First-principles data

formula, space group, case, theory, remark, result
perovskite (SrZrO₃)_8 containing 2 substitutional Sn at Zr positions, -, "one quasi-random structure, cell and atomic positions fully optimized", r2SCAN+rVV10, not checked against measurements, "total energy minus the combined energy of 0.75 SrZrO₃ and 0.25 SrSnO₃, each in the perovskite structure -24.9 meV per formula unit"
4H-SiC, P63mc, "Zn on Si's site, on the hexagonal site of Si, net spin 1 μB at charge -1 and 0 μB at charge -2", DD-r2SCAN, -, configuration-coordinate difference ΔQ between the q = -1 and q = -2 equilibrium geometries 1.04 amu^½ Å; maximum ionic displacement between the -1 and -2 charge states 0.10 angstrom
reaction Ru(C2H5)Cp(CO)2* → Ru(C2H5)(CO)2* + (Cp)* on Ru(0001) precovered with 5.0 C2H5 per nm², -, cell cross-section 1.59 nm^2, optB88-vdW//rev-vdW-DF2, "the same calculation in rev-vdW-DF2 missed its lab check on clean surfaces' barriers; the layer rearranges into a higher form than its reference, and a lower one may exist; the search may have missed a lower arrangement of the layer; only an estimate, as no saddle converged", barrier height from the adsorbed reactant to the transition state 1.88 eV; energy of the activated complex relative to the reactant in the gas phase 0.51 eV
N on Si's site near the interface of pseudomorphic Si0.75Ge0.25 on Si(001), -, "7.2 Å into the Si from interface 1, at a site bonded to 4 Si, Fermi level at the VBM of Si0.75Ge0.25, against N2 molecules and Si", HISS, one site in one model; not checked against measurements, formation energy for a defect charge of +1 1.62 eV; formation energy for a defect charge of 0 1.84 eV; formation energy for a defect charge of -1 2.76 eV
"surface step CH₃C(CH)CH₂* → CH₃CCH₂* + CH* on aluminum/copper-terminated η2-CuAl(001), cell axes b < c < a", -, -, rev-vdW-DF2, this method missed its lab check, barrier height from the adsorbed reactant to the transition state 2.32 eV
bare Ta(110) surface, -, "ordered monolayer of the phosphonic acid C6H6F9O3P (R-PO(OH)2 → RPO3H* + ½ H2, R = 1H,1H,2H,2H-perfluorohexyl), surface density 3.72 molecules per nm², 2 in each cell", BEEF-vdW on rev-vdW-DF2 geometries, not checked against measurements, energy of reaction per attached molecule starting from the unfunctionalised substrate and the gas (negative if downhill) -3.16 eV; work function Φ of the uncoated substrate 5.01 eV
the reaction Al(dmap)I2* → AlI2* + dmap* on Al/Cu-terminated θ-CuAl2(101), -, dmap: 1-dimethylamino-2-propoxide, rev-vdW-DF2, an earlier saddle may be higher, "breaking Al-N bond distance at the TS 3.39 angstrom; transition-state imaginary-mode wavenumber with immobile slab atoms, sign dropped 50 1/cm; net atomic Bader charges summed over the adsorbate in the transition state -0.58 e; ZPE correction to the forward barrier -0.03 eV"
ordered Hf₀.₅Zr₀.₅O₂, #4, "substitutional potassium impurity at the hafnium site (K_Hf), ordered alloy", DD-RSH-CAM, -, "nearest-neighbour distance dNN of K (neighbour: O), charge +2 2.43 angstrom; off-center distance of the K dopant, charge state +2 0.38 angstrom; nearest-neighbour distance dNN of K (neighbour: O), charge +1 2.40 angstrom; off-center distance of the K dopant, charge state +1 0.40 angstrom; nearest-neighbour distance dNN of K (neighbour: O), charge -1 2.40 angstrom; off-center distance of the K dopant, charge state -1 0.38 angstrom"
monoclinic HfO₂(001) slab supported on non-crystalline SiO₂, -, Hf atom (bonded to 6 O at 2.10 to 2.60 Å and 1 Hf at 3.56 Å; 1.8 Å from the defect's centre; 6.4 Å into the monoclinic HfO2 from the other interface) at an O vacancy (charge -2; 5.9 Å into the monoclinic HfO2 from the interface) in a stack, HSE06 ΔSCF, atoms' shifts narrowly missed their lab check; one small model of the interface; the frozen core made Hf's shifts 21% too large in test molecules, Hf 4f binding energy shift with respect to the same atom without the defect -2.12 eV
"one Au adatom at the A step of Ag(111), the step with a square microfacet", -, -, transition-state theory on RPBE with r2SCAN+rVV10's prefactor, the same calculation in r2SCAN+rVV10 missed its lab check on barriers, "hopping rate per path along the step edge, at its foot, at 25 °C 4.9e+07 s⁻¹; hopping rate per path along the step edge, at its foot, at 100 °C 4.2e+08 s⁻¹; hopping rate per path along the step edge, at its foot, at 250 °C 4.9e+09 s⁻¹; hopping rate per path along the step edge, at its foot, at 400 °C 1.9e+10 s⁻¹"
GaN, -, "substitutional arsenic impurity at the nitrogen site adjacent to a substitutional magnesium impurity at the gallium site (As_N–Mg_Ga), charge 0, spin 1/2, about C3v symmetry, nucleus: Ga with 3 N at 1.92 to 1.94 Å and 1 As at 2.29 Å, 2.29 Å from the atom with the most spin, mean of 3 alike", DD-PBE0 on HSE06 geometries, the isotropic part lacks core polarization, "isotropic hyperfine parameter a(⁶⁹Ga) -35.8 MHz; b(⁶⁹Ga) (axial hf term, A∥ = a + 2b) 4.85 MHz"
B1 CaO with 2 substitutional Ba on the Ca sublattice per 16-formula-unit supercell, -, "one quasi-random cell, stress-free, space group Fmmm, pseudocubic axes a ≤ b ≤ c, single domain at 0 K and fixed strain", LDA, the same calculation in r2SCAN+rVV10 missed its lab check, lowest principal static dielectric constant 21.0; middle eigenvalue of the static dielectric tensor 25.4; largest principal static dielectric constant 28.5
2×1 Si₀.₇₅Ge₀.₂₅(001) with an adlayer of hydrogen everywhere but the reacting site, -, "band of the Si-Si stretch of SiH3 bonded to Si (mixed with the motion of the slab's own bonds; 2 modes per cell) at the reacting site after the step Si2H6(g) → SiH3* + SiH3* (at the two atoms of one dimer (bare Si and bare Si)), supercell cross-section 2.4 nm²", rev-vdW-DF2, the product may have lower forms, intensity-weighted band centre (harmonic) 450 1/cm
amorphous SiO2 with 4.1 OH per nm², -, "band of the wag of CH2 bonded to C and N (one mode per cell) at the reacting site after the step (O)2Hf(NEtMe)2* + H2O → (O)2Hf(NEtMe)(OH)* + HNEtMe (earlier: Hf(NEtMe)4 binds at O-H and loses NEtMe as HNEtMe, then the grafted group loses NEtMe as HNEtMe to another O-H), 1.5 nm² cell", rev-vdW-DF2, "such values missed their lab check in r2SCAN+rVV10; one small patch, and a learned potential made the glass; the product may have lower forms", harmonic wavenumber 1331 1/cm
O vacancy with added N near the amorphous La₂O₃/amorphous SiO₂ interface, -, 0.5 angstroms inside the La₂O₃ (amorphous) from interface 1, r²SCAN, one site in one model; a metastable level in HSE06; the same calculation in HSE06 missed its lab check, thermodynamic charge-state transition energy (+1/0) measured from the valence band top of amorphous La₂O₃ 1.49 eV; thermodynamic charge-state transition energy (0/-1) measured from the valence band top of amorphous La₂O₃ 1.03 eV
non-crystalline In-Ga oxide of metal composition In:Ga = 1:1, -, "O atom (bonded to 2 In and 1 Ga; 2.52 Å from the defect) at an O vacancy holding two H (charge +2; as one H on metal and a hydroxyl; the missing O was bonded to 3 In and 1 Ga; nearest metals In at 2.0 Å, In at 2.2 Å, Ga at 2.4 Å, In at 2.8 Å and In at 3.8 Å)", r²SCAN, "not checked against measurements; a learned potential made the glass; without the cell's charged background, about 0.2 eV higher per unit of positive charge; with the core hole its sign may differ", "O 1s XPS binding energy shift (initial-state approximation) referenced to the mean of all O sites in the defect-free film -0.05 eV; ΔEB(O 1s, initial state) with respect to the same site in the defect-free cell 0.11 eV"
Nb₄N₃, #139, "lanthanum diffusion by exchange with a vacancy, on the Nb sublattice, in a pair with one Nb vacancy", PBEsol on r2SCAN geometries, not checked against measurements, solute–vacancy binding energy (positive = attractive) 0.23 eV
antipolar orthorhombic (Pbca) Hf0.5Zr0.5O2 with Ti on 12.5% of the cation sites, -, "clamped to the polar phase's (001) plane at 0% biaxial strain, in its own lowest orientation, one quasi-random Hf14Zr14Ti4O64 cell", HSE06 on r2SCAN+rVV10 geometries, not checked against measurements, ΔE vs. polar Pca21 film 3.1 meV per formula unit
β-Si₃N₄, -, "substitutional osmium impurity at the silicon site (Os_Si), charge +2, spin 1, about Cs symmetry, nucleus: Si with 4 N at 1.70 to 1.79 Å, 3.17 Å from the atom with the most spin", PBEsol on HSE06 geometries, the ground state is unsure; the isotropic part lacks core polarization, ²⁹Si isotropic hf coupling (Axx + Ayy + Azz)/3 -3.76 MHz; ²⁹Si anisotropic hyperfine parameter b (with A∥ = a + 2b) -0.88 MHz
non-crystalline In-Ga oxide of metal composition In:Ga = 1:5, -, "O atom (bonded to 3 Ga; 2.54 Å from the defect) at interstitial H (charge -1; as H on metal; nearest metals Ga at 1.6 Å, In at 2.1 Å, Ga at 3.0 Å, Ga at 3.0 Å and Ga at 3.3 Å)", LAK on r2SCAN geometries, such values missed their lab check; a learned potential made the glass; usually not the lowest form at this charge, NQCC C_Q for ¹⁷O 5.56 MHz
"otherwise bare Si₀.₅Ge₀.₅(001)-2×1 surface, biaxially strained by −2.0% to match the in-plane lattice of Si", -, "reaction OH* → O* + H* (decomposition of an adsorbed fragment; the group's H moves to a surface Si atom that is two bonds from its site, and its O atom bonds to a surface Ge atom that is bonded to its site) at the two atoms of one dimer (Si-OH and Si-H), periodic surface cell, 2.36 nm²", transition-state theory on HSE06-D3(BJ)//r2SCAN+rVV10, r2SCAN+rVV10 missed its lab check on barriers; its electronic state is in doubt; one random arrangement of the alloy, log10(k/s⁻¹) at 400 °C 0.2; log10(k/s⁻¹) at 600 °C 3.1; log10(k/s⁻¹) at 800 °C 4.9; log10(k/s⁻¹) at 1000 °C 6.1
formation of CH₃COOH and Si(NH₂)₃(OSiH₃) from CH₃C(O)OOH and Si(NH₂)₃(SiH₃) in aqueous solution, -, "solutes in molecular (undissociated) form, 1 M in pure water, implicit solvation only", r2SCAN-D4/SMD//B3LYP-D4, checked against only a few measurements, ΔG of reaction (25 °C) -530.0 kJ mol⁻¹
Al7BN8, Cm, "As on N's site, an ordered alloy, on the 2a site with 1 B + 3 Al neighbours at a mean 1.83 Å", r2SCAN with HSE06 band edges, a charge may not be stable, "ZPL energy for electron capture by the +1 charge state 3.65 eV; Franck–Condon shift for electron capture at charge +1 0.67 eV; mean energy of the phonons coupled to electron capture by a center of charge +1 84 meV; HR factor S, lower limit (e⁻ capture, charge state +1) 8.0; classical barrier for nonradiative electron capture in the +1 charge state 3.32 eV; luminescence band width at 300 K for capture of an electron by the defect with charge +1 0.58 eV"
intermediate in the aqueous cleavage of the Si-Cl bond of Si(SiH3)3-Cl (a cluster model of silicon after a halogen's etch) by water, -, "2 further explicit waters, in pure water, associative path; at this point: adduct", B3LYP-D4/C-PCM, -, Si-Cl bond distance (bond to the leaving group) 2.550 angstrom; d(Si–O) of the new bond 1.914 angstrom; bond angle between the newly attached and departing groups 179 deg